Calculated properties

[transition-state theory on RPBE//r2SCAN+rVV10] OH-terminated α-cristobalite SiO₂(101) with 4.9 OH nm⁻² as single silanols, reaction O-Al(OiPr)2* + H2O → O-Al(OH)(OiPr)* + iPrOH (co-reactant's ligand exchange; following O-H* + Al(OiPr)3 → O-Al(OiPr)2* + iPrOH; the grafted Al is bonded to one O and one OH of the surface), simulation box cross-sectional area: 1.63 nm2 (remark: r2SCAN+rVV10 missed its lab check on barriers; the products lie above the transition state): log10 of the first-order rate constant in s⁻¹ for barrier crossing from the adsorbed state at 100 °C = 10.8, log10 of the first-order rate constant in s⁻¹ for barrier crossing from the adsorbed state at 200 °C = 11.1, log10 of the first-order rate constant in s⁻¹ for barrier crossing from the adsorbed state at 300 °C = 11.4, log10 of the first-order rate constant in s⁻¹ for barrier crossing from the adsorbed state at 400 °C = 11.6